First-principles data

LiHfSiAs [P4/nmm]; r²SCAN; ΔH_f: -0.81 eV/atom